Simulation summary

r2SCAN predicts that a nitrogen–gallium divacancy in wurtzite GaN (No. 186) (q = -2) (remark: the vacancy's electrons may be shared out unevenly) has a Ga Bader charge averaged over 3 atoms located 2.3 Å from the center of the defect of 1.21 e, a N Bader charge averaged over 3 atoms located 2.6 Å from the center of the defect of -1.58 e, a Ga Bader charge averaged over 6 atoms located 3.3 Å from the center of the defect of 1.61 e, a N Bader charge averaged over 2 atoms located 3.3 Å from the center of the defect of -1.60 e and a Ga Bader charge averaged over 3 atoms located 3.9 Å from the center of the defect of 1.61 e.
r2SCAN gives the complex formed by substitutional F on the O site and substitutional C on the O site in beta-Ga2O3 (charge +1, on the O site with 3 Ga at 1.84 to 1.94 Å, atom: Ga with 4 O at 1.93 to 2.24 Å, 1 C at 1.95 Å and 1 F at 2.26 Å, 2.0 Å from the defect) a net Bader charge on Ga in the ground state of 1.79 e and a change in Ga Bader charge relative to the perfect crystal of -0.21 e.
r2SCAN gives the complex formed by substitutional W on the In site and substitutional Mg on the Zn site in GaInO4Zn (No. 10) (Ga and Zn arranged in rows, +3 charge state, 6-fold oxygen-coordinated In site, bond lengths 2.15 to 2.21 Å) an atoms-in-molecules (AIM) charge of one gallium atom 4.7 Å from the defect's center of 1.93 e and an atoms-in-molecules (AIM) charge of one gallium atom 4.9 Å from the defect's center of 1.89 e.
r²SCAN on r²SCAN+rVV10 geometries predicts that a surface Ga atom (bonded to 3 As, and to N of the adsorbate; 0.2 Å below the adsorbate-free surface's top heavy atom) beside intact adsorbed SiMe3(NMe2) on bare GaAs (110) substrate (surface coverage 0.74 nm⁻²) has a net Bader charge of the gallium atom in the ground state of 0.83 e and a final-state Bader charge of Ga, including the core-hole charge of 0.79 e.